rev-vdW-DF2//r²SCAN+rVV10 run on GaF3(01-12) plus one GaF3 unit, reaction Ga(hfac)* + 2 F* → GaF2(hfac)(g) at the added Ga atom (originally bonded to 6 F), lateral cell area of 2.01 nm² (remark: not checked against measurements) finished: desorption energy (E_des) of the etch product = 1.95 eV
r²SCAN+rVV10 run on clean p(2×2)-reconstructed Si(100) surface with asymmetric (buckled) dimers after uptake of 3.4 HF/nm², lateral cell area of 1.18 nm² finished: mean Bader charge per added fluorine atom bonded to 1 Si = -0.88 e, average F-Si distance for added F with 1 bonded Si neighbors = 1.609 angstrom
r²SCAN-D4//ωB97X-D3(BJ) run on gas-phase dissociation Ga(OMe) → Ga + OCH3 (remark: not checked against measurements) finished: energy required to break the bond at T = 0 K = 3.95 eV
transition-state theory on optB88-vdW//r²SCAN+rVV10 run on bare TiN(100), (1-ethyl-1,4-cyclohexadiene)(ethylbenzene)ruthenium adsorbed on a full inhibitor layer of pyridine (bound by pyridine → C5H4N* + ½ H2; 4.5 per nm²), less one molecule per cell,, 1.78 nm² cell, gas at 10 Pa (remark: not checked against measurements; its electronic state is in doubt; with estimated vibrations) finished: log10 of the fractional coverage of physisorbed or chemisorbed intact molecules in equilibrium with the gas at 250 °C, not counting reactions = -8.4
r²SCAN run on Au (space group Fm-3m, #225), unsupported nanowire of diameter 1.33 nm with its axis along [110], made, 23 atoms in one repeat length finished: DOS at EF = 0.265 states/(eV atom)
r²SCAN run on a-In–Ga–Zn–O with cation ratio In:Ga:Zn = 2:1:1, Ga atom (neighbours O at 1.82, 1.88 and 1.88 Å; H at 1.63 Å; nearest metal Zn at 3.15 Å; 1.63 Å from the defect) at an O vacancy holding one H (charge -1; as H on metal; the missing O was bonded to 2 Ga and 1 Zn; nearest metals Ga at 1.7 Å, Ga at 1.9 Å, Zn at 2.4 Å, Ga at 2.6 Å and Ga at 3.7 Å) (remark: not checked against measurements; a learned potential made the glass; the structure isn't a minimum in HSE06; metals trap two of the electrons, and in HSE06 such forms are almost never as stable as charge +1; without the cell's charged background, about 0.2 eV higher per unit of positive charge; with the core hole its sign may differ) finished: initial-state Ga 1s binding energy relative to the average for gallium in the defect-free film = 0.51 eV, initial-state Ga 1s core-level binding energy shift relative to the same atom in the defect-free structure = 0.40 eV
LAK + Landauer transport run on CsCl-type NiAl Σ3 (111)[1-10] symmetric tilt boundary with P replacing Al, solute concentration per unit boundary area: 3.52 nm⁻² (remark: the same calculation in r2SCAN missed its lab check on pure metals' clean boundaries; may not be converged) finished: ΔRA relative to the clean boundary = 0.215 fΩ m², ASR (area-specific resistance) = 0.933 fΩ m², mean reflection coefficient for electrons = 50.2 %, Landauer–Büttiker conductance per unit area = 0.5380 ×10¹⁵ S/m²
ωB97M-V/SMD//B3LYP-D4 run on aqueous-phase H3O⁺-promoted hydrolysis of the Si–O linkage in a Si(NH2)2(OH)-OSiH3 cluster representing silicon oxynitride, 3 additional explicit water molecules, 1 M etchant, associative mechanism (remark: this method missed its lab check) finished: third-intermediate (adduct) electronic energy relative to the reactants at infinite separation = -155.2 kJ/mol, electronic energy of the fourth transition state relative to the separated reactants (Si-O forms) = -120.1 kJ/mol, electronic energy of the fourth intermediate (an adduct) with respect to the isolated reactants = -136.1 kJ/mol, electronic energy of the fifth transition state relative to the separated reactants (3 H transfers) = -100.6 kJ/mol, electronic energy of the 5th intermediate (adduct) minus the sum of the electronic energies of the isolated reactants = -113.8 kJ/mol, electronic energy of the sixth transition state relative to the separated reactants (Si-O breaks) = -104.9 kJ/mol
transition-state theory on rev-vdW-DF2//r²SCAN+rVV10 run on amorphous Al2O3 film surface with an areal OH density of 7.2/nm², reaction [C2H3O2]* + WF6 → F* + [C2H3O2]WF5* at a full inhibitor layer of acetic acid (bound by AcOH + OH* → C2H3O2* + H2O; 5.4 per nm²), less one molecule per cell,, 1.11 nm² supercell, gas pressure 10 Pa (remark: not checked against measurements; one patch of a glass that a learned potential made; the product can fall back, so it assumes a further step that takes 1 s; the reference layer relaxed to a lower form; the slab has a lower form; with estimated vibrations) finished: log10(net TOF / s⁻¹) at 250 °C, without competing reactions = -15.4, log10(net TOF / s⁻¹) at 400 °C, without competing reactions = -14.9, log10(net TOF / s⁻¹) at 550 °C, without competing reactions = -14.6
RPBE run on W segregant at the Ti-terminated Ir(111)/TiN(111) coincidence interface, 1 solute per 1.02 nm², 16:13 surface unit cell match, twist angle 13.9°, TiN strain 0.8% and 0.8% (remark: not checked against measurements; an idealized interface, with no sites tried inside the TiN) finished: segregation energy at the most stable site, relative to a substitutional site in bulk Ir (negative = favorable segregation) = 0.20 eV
r²SCAN on r²SCAN+rVV10 geometries run on amorphous SiO2 with a surface Si-CH3 density of 4.1 nm⁻², C atom (in a molecule with no bond to the surface; bonded to H, C and 2 Co) of intact adsorbed dicobalt hexacarbonyl tert-butylacetylene, coverage 0.69 × 10¹⁴ cm⁻² (remark: one small patch, and a learned potential made the glass) finished: ground-state q_Bader(C) = -0.29 e, net Bader charge of the core-ionized carbon atom, core-hole charge included = -1.25 e, Bader electrons gained by the adsorbate upon core-hole creation (overestimates the charge transfer) = 0.04
PBE0-D3(BJ)//ωB97X-D3(BJ) run on gas-phase dissociative electron attachment e⁻ + nOctSH → CH3CH2CH2CH2CH2CH2CH2CHSH + H⁻, parent molecule: 1-octanethiol (remark: not checked against measurements) finished: thermodynamic threshold (T = 0 K) = 3.21 eV